optB88-vdW//rev-vdW-DF2 run on cyclo[C(C(C)(CH3))CHCHC(CH2)CHCH]_ad + O_ad → cyclo[C(C(C)(CH2))CHCHC(CH2)CHCH]_ad + OH_ad on the (0001) surface of Ru (remark: the same calculation in rev-vdW-DF2 missed its lab check; the barrier may be too low, as DFT didn't follow the whole path) finished: activation energy E_a (reference: reactants adsorbed separately) = 1.55 eV
HSE06 run on alpha-quartz SiO2, pair made of a vacancy on the oxygen sublattice and substitutional fluorine on the oxygen site, spin-1/2 center with charge 0 and roughly C1 symmetry finished: sum of F atomic spin populations = 0.01 electrons, sum of O atomic spin populations = 0.27 electrons, sum of Si atomic spin populations = 0.72 electrons
r²SCAN ΔSCF on r²SCAN+rVV10 geometries run on a-InGaZnO4 functionalized with OH at 6.9 groups/nm², Si atom (in a molecule with no bond to the surface; bonded to N and 3 C) of intact adsorbed SiMe3(NMe2), coverage 0.86 × 10¹⁴ cm⁻² (remark: not checked against measurements; one small patch, and a learned potential made the glass; the surface is metastable, as it has a lower form) finished: binding-energy shift ΔE_B of the Si 2p3/2 level from that of Si bound to N and 3 C in gaseous (CH3)3SiN(CH3)2 = -0.45 eV, initial-state part of the Si 2p3/2 shift (relative to Si bonded to N and 3 C in gaseous SiMe3(NMe2)) = 0.50 eV, final-state (screening) part of the Si 2p3/2 shift (relative to Si bonded to N and 3 C in gaseous SiMe3(NMe2)) = -0.95 eV
r²SCAN+rVV10 run on amorphous Al2O3 with 7.2 OH per nm², MoCl5 adsorbed on a full inhibitor layer of (dimethylamino)trimethylsilane (bound by SiMe3(NMe2) + H* → SiC3H9* + C2H7N; 2.7 per nm²), less one molecule per cell,, 1.11 nm² cell (remark: not checked against measurements; one patch of a glass that a learned potential made; the slab has a lower form) finished: adsorption energy of the intact molecule, negative when bound = -1.44 eV
r²SCAN molecular dynamics run on bare monoclinic HfO2(-111), one impact of a neutral 35 eV Ar atom, incident along the normal, aimed at a point 0.1 Å from the highest atom, which is O, on a line that passes 0.10 Å from O at the top and 1.82 Å from Hf 0.9 Å below the top, slab at 0 K, depths below the host's highest atom, negative above it (remark: one trajectory, not a mean) finished: ΔE_pot(t = 1 fs) = -0.01 eV, ΔE_pot(t = 6 fs) = 0.15 eV, ΔE_pot(t = 11 fs) = 1.86 eV, ΔE_pot(t = 16.5 fs) = 9.91 eV, ΔE_pot(t = 20.5 fs) = 14.86 eV, ΔE_pot(t = 26.1 fs) = 17.79 eV
rev-vdW-DF2 run on H adatom on the Mo(110) surface with an initial O areal density of 6.2 nm⁻², 1.12 nm² surface supercell (remark: this method missed its lab check on clean surfaces) finished: ΔE_form, H2(g) reference = -0.52 eV, ΔE_ads relative to the clean surface (positive = weaker adsorption) = 0.19 eV
r2SCAN run on Si-I, pair made of oxygen in an interstitial position and hydrogen in an interstitial position, charge -1, Cs symmetry, local vibrational mode: the highest of 5, mainly a stretch of Si-H finished: H→D isotope shift of the defect's harmonic vibrational frequency = -391.8 cm-1, ν(H)/ν(D) (harmonic, H → D at the defect) = 1.397, ²⁸Si→³⁰Si isotope shift of the harmonic frequency for one Si atom 1.63 Å from the defect's H = -1.0 cm-1
ωB97M-V//ωB97X-D3(BJ) run on gas-phase dissociative electron attachment e⁻ + TiCl3(StBu) → TiCl2(StBu)⁻ + Cl (remark: not checked against measurements; far from the other functionals) finished: minimum energy thermochemically required for the reaction at 0 K = 1.83 eV
r²SCAN+rVV10 run on amorphous Si3N4 slab terminated by NH2 (4.3 nm⁻²) and NH (4.3 nm⁻²), C atom (bonded to 3 H and Ga; one of 3 alike) of intact adsorbed GaMe3, coverage 0.86 × 10¹⁴ cm⁻² (remark: one small patch, and a learned potential made the glass; the surface is metastable, as it has a lower form) finished: minimum bond distance r_min(C–H) = 1.09 Å, longest C–H bond length = 1.10 Å, carbon–gallium bond length = 1.98 Å, height along the surface normal, measured from the adsorbate-free slab's topmost heavy atom = 0.0 Å
r²SCAN on HSE06 geometries run on α-GaN, pair made of fluorine in an interstitial position and a vacancy on the gallium sublattice, charge -1, spin 1/2, about C1 symmetry, nucleus: N with 3 Ga at 1.91 to 1.93 Å, with the most spin finished: C_Q(¹⁴N) = 3.50 MHz, atomic spin population (Voronoi partitioning) = 0.784 electrons
ωB97X-D3(BJ) run on the transition state of the gas-phase insertion SiBr4 + SiCl2 → SiBr3SiBrCl2, singlet path finished: abs(ν_imag) = 176 cm-1, total Hirshfeld charge of the reactant 1 fragment = -0.01 e
HSE06 ΔSCF on r²SCAN+rVV10 geometries run on 4H-SiC(0001) surface with each topmost Si atom capped by one H atom, surface C atom (bonded to 3 Si, and to O of the adsorbate; 0.5 Å below the adsorbate-free surface's top heavy atom) beside adsorbed atomic O, coverage 1.02 × 10¹⁴ cm⁻² (remark: at best metastable, as a reacted form is lower; a bond of the surface opens) finished: C 1s core-electron binding energy (CEBE) from the adsorbate-free substrate's vacuum level on a scale anchored to one measured line = 289.48 eV, C 1s binding energy shift relative to the substrate peak = 1.44 eV
PBEsol on HSE06 geometries run on a-Al2O3-coated a-InGaZnO4, O vacancy with added N (charge -1; 2.5 Å into the amorphous InGaZnO4 from the interface; nearest its centre are N at 0.0 Å, Ga at 1.9 Å and Zn at 1.9 Å) in a stack (remark: atoms' shifts narrowly missed their lab check; one small model of the interface; includes a wider rearrangement of the stack) finished: defect-induced initial-state O 1s core-level shift for one atom 3.1 Å from the defect center = -0.30 eV, defect-induced initial-state O 1s core-level shift for one atom 3.2 Å from the defect center = -0.35 eV, defect-induced initial-state O 1s core-level shift for one atom 3.3 Å from the defect center = -0.02 eV, defect-induced O 1s BE shift without final-state effects (one atom 3.4 Å from the defect center, 3rd highest signed value of the 3 site types there) = -0.95 eV, initial-state contribution to the defect-induced O 1s binding-energy shift ΔE_B of an individual atom 3.4 Å from the defect center (algebraically 2nd highest of 3 distinct shifts at that distance) = -0.24 eV, defect-induced O 1s core-level binding energy shift (initial-state approximation, single atom at 3.4 Å from the defect centre, highest-valued of 3 groups there) = -0.17 eV
HSE06 (relaxed in HSE06) + transition-state theory with r²SCAN prefactors run on interstitial H in amorphous In-Ga-Zn oxide (In:Ga:Zn = 1:3:6), 154-atom sample no. 4 (remark: a learned potential made the glass; the activation energy is too high, to judge by measurements) finished: log10 of the defect diffusion coefficient in cm²/s for charge state +1 at 100 °C = -15.0, log10 of the defect diffusion coefficient in cm²/s for charge state +1 at 200 °C = -12.0, log10 of the defect diffusion coefficient in cm²/s for charge state +1 at 300 °C = -10.2, log10 of the defect diffusion coefficient in cm²/s for charge state +1 at 400 °C = -8.9
r²SCAN+rVV10 run on H-covered Cu(111) at a coverage of 1.5 H atoms/nm², starting from the clean surface, surface unit cell of 0.66 nm² finished: average net Bader charge of H adatoms in fcc hollows, each bound to 3 Cu = -0.30 e, mean bonded H–Cu interatomic distance for added hydrogen occupying an fcc hollow and attached to 3 Cu = 1.728 Å